Computed values

compound & space group & case & method & remark & result \\
\hline
atomic H adlayer on Al-terminated Ni$_{2}$Al$_{3}$(10$\bar{1}$1) & - & periodic surface cell of 1.21 square nanometres & rev-vdW-DF2 & the surface itself rearranges & work function (14.9 per nm²) 4.98 eV; mean Bader charge per adsorbate (14.9 per nm²) -0.77 e; work function (16.5 per nm²) 4.70 eV; mean Bader charge per adsorbate (16.5 per nm²) -0.77 e; work function (20.7 per nm²) 4.85 eV; mean Bader charge per adsorbate (20.7 per nm²) -0.73 e \\
TaN & P-6m2 & free-standing 1.3 nm thick (0001) film, 9 atomic layers, both faces Ta-terminated, with 6.7 O atoms/nm² adsorbed in an ordered layer on the top face & PBEsol on rescaled r²SCAN geometries & this method missed its lab check on elements' work functions & work function (mean of the top and bottom faces) 5.23 eV \\
zirconium trialuminide (Al$_{3}$Zr) & I4/mmm & freestanding 5.38 nm (001) film, D0_23, 37 layers, both faces aluminum-terminated, cutting plane 2.14 Å above the next aluminum/zirconium layer & RPBE on rescaled r²SCAN geometries & this method missed its lab check on elements' work functions & work function 4.11 eV \\
bare Rh(100) following hydrogen adsorption, 27.9 × 10¹⁴ cm⁻² H added & - & in-plane supercell area: 1.15 nm2 & r²SCAN+rVV10 & its electronic state is in doubt; r2SCAN+rVV10's magnetism here may be an artefact; this method missed its lab check on level shifts & work function 4.98 eV; change in work function from the unmodified surface -0.22 eV \\
originally adsorbate-free NiSi(010) (space group setting Pnma, shortest cell edge b) after an uptake of 14.2 N atoms/nm² & - & in-plane supercell area: 1.13 nm2 & r²SCAN+rVV10 & a rebuilt layer, which a real surface needn't reach; the starting surface has a lower form & work function 5.07 eV; change in work function from the unmodified surface 0.29 eV \\
Br-covered ZrN(100) at a coverage of 14.3 Br atoms/nm², starting from the clean surface & - & in-plane supercell area: 0.84 nm2 & RPBE//r²SCAN+rVV10 & a rebuilt layer, which a real surface needn't reach; its electronic state is in doubt & work function 5.08 eV; change in work function from the unmodified surface 2.95 eV \\
bare Ru(0001) following iodine adsorption, 11.9 × 10¹⁴ cm⁻² I added & - & in-plane supercell area: 0.76 nm2 & rev-vdW-DF2//r²SCAN+rVV10 & a rebuilt layer, which a real surface needn't reach; r2SCAN+rVV10 missed its lab check on level shifts & work function 5.78 eV; change in work function from the unmodified surface 0.55 eV \\
palladium silicide (Pd$_{2}$Si) & P$\bar{6}$2m & isolated [2$\bar{1}$$\bar{1}$0] nanowire with a diameter of 0.96 nm, made, 33 atoms/cell, cell formula Pd$_{22}$Si$_{11}$ & PBEsol on rescaled r²SCAN geometries & this method missed its lab check on elements' work functions; partly reconstructed from the ideal cut & work function 4.68 eV \\
AlPt & P2$_{1}$3 & freestanding 0.73 nm (100) film, 6 atomic layers, both surfaces ending in Al/Pt, truncated 0.92 Å above the next Al/Pt layer, ordered top-side N adsorbate layer, 4.2 × 10¹⁴ atoms/cm² & PBEsol on rescaled r²SCAN geometries & this method missed its lab check on elements' work functions & work function (mean of the top and bottom faces) 5.04 eV \\
tungsten carbide (WC) & P$\bar{6}$m2 & freestanding 0.71 nm (0001) film, ordered array of 6.8 chlorine adatoms per nm² on the upper face of 5 atomic layers ending in tungsten on both sides & DFT-r2SCAN & this method missed its lab check on elements' work functions & work function (mean of the top and bottom faces) 4.24 eV \\
VSi2 & P6222 & free-standing 1.48 nm thick (0001) film, 7 atomic layers & DFT-r2SCAN & this method missed its lab check on elements' work functions; magnetic here, unlike the bulk, perhaps spuriously & work function 4.07 eV \\
AuAl2 & Fm-3m & free-standing 0.8 nm thick (100) film, 5 atomic layers, both faces Al-terminated & RPBE on rescaled r²SCAN geometries & this method missed its lab check on elements' work functions & work function 4.16 eV \\
bare Pd(111) following bromine adsorption, 5.1 × 10¹⁴ cm⁻² Br added & - & in-plane supercell area: 0.79 nm2 & rev-vdW-DF2//r²SCAN+rVV10 & its electronic state is in doubt; r2SCAN+rVV10 missed its lab check on level shifts; r2SCAN+rVV10's magnetism here may be an artefact & work function 5.37 eV; change in work function from the unmodified surface -0.13 eV \\
Al3Hf & I4/mmm & free-standing 0.97 nm diameter [110] nanowire, D022 structure, 24 atoms per repeat, as Al18Hf6 & RPBE on rescaled r²SCAN geometries & this method missed its lab check on elements' work functions & work function 3.88 eV \\
trimolybdenum silicide (Mo$_{3}$Si) & Pm$\bar{3}$n & isolated [110] nanowire with a diameter of 0.43 nm, made, 7 atoms/cell, cell formula Mo$_{5}$Si$_{2}$ & PBEsol on rescaled r²SCAN geometries & this method missed its lab check on elements' work functions; counted from a Fermi level inside its gap & work function 3.83 eV \\
bare Al(100) following sulfur adsorption, 3.1 × 10¹⁴ cm⁻² S added & - & in-plane supercell area: 1.27 nm2 & r²SCAN+rVV10 & a rebuilt layer, which a real surface needn't reach; this method missed its lab check on level shifts & work function 4.60 eV; change in work function from the unmodified surface 0.18 eV \\
an adlayer of PtCp on Pt(111) & - & 1.69 nm² cell & rev-vdW-DF2 & lies above a mixture of thinner and denser layers in rev-vdW-DF2 & work function (1.8 per nm²) 4.07 eV; mean Bader charge per adsorbate (1.8 per nm²) 0.19 e; work function (3.0 per nm²) 3.77 eV; mean Bader charge per adsorbate (3.0 per nm²) 0.12 e \\
single Cd atom on free-standing monolayer 1H-TaS$_{2}$ with one S of the top layer substituted by O & - & adatom arriving from the upper side, at its relaxed position, 48-atom periodic layer & rev-vdW-DF2 & - & work function (on the atom's side) 5.64 eV \\
SiF-covered Ir(100) & - & periodic surface cell of 1.19 square nanometres & rev-vdW-DF2 & - & work function (11.8 per nm²) 6.30 eV; mean Bader charge per adsorbate (11.8 per nm²) 1.23 e \\
rhenium (Re) & P6$_{3}$/mmc & isolated [0001] nanowire with a diameter of 0.46 nm, made, 5 atoms/cell & DFT-r2SCAN & this method missed its lab check on elements' work functions; the relaxation wasn't fully converged; magnetic here, unlike the bulk, perhaps spuriously; counted from a Fermi level inside its gap & work function 4.16 eV \\
TiSi2 & Fddd & free-standing 1.24 nm thick (111) film, with a the shortest axis and c the longest, 20 atomic layers, both faces Si-terminated and cut 0.28 Å above the next Si layer, with 4.4 F atoms/nm² adsorbed in an ordered layer on the top face & DFT-r2SCAN & this method missed its lab check on elements' work functions & work function (mean of the top and bottom faces) 5.16 eV \\
atomic O adlayer on Al-terminated NiAl(100) & - & periodic surface cell of 1.0 square nanometres & rev-vdW-DF2 & the surface itself rearranges; lies above a mixture of thinner and denser layers in rev-vdW-DF2 & work function (6.0 per nm²) 4.25 eV; mean Bader charge per adsorbate (6.0 per nm²) -1.74 e \\
NH overlayer on the Al/Cu-terminated θ-CuAl$_{2}$(101) surface & - & periodic surface cell of 1.41 square nanometres & rev-vdW-DF2 & - & work function (0.7 per nm²) 4.42 eV; mean Bader charge per adsorbate (0.7 per nm²) -1.45 e; work function (4.3 per nm²) 3.78 eV; mean Bader charge per adsorbate (4.3 per nm²) -1.53 e; work function (6.4 per nm²) 3.45 eV; mean Bader charge per adsorbate (6.4 per nm²) -1.55 e \\
bare Ag(111) following sulfur adsorption, 1.2 × 10¹⁴ cm⁻² S added & - & in-plane supercell area: 0.86 nm2 & RPBE//r²SCAN+rVV10 & r2SCAN+rVV10 missed its lab check on level shifts & work function 4.72 eV; change in work function from the unmodified surface 0.46 eV \\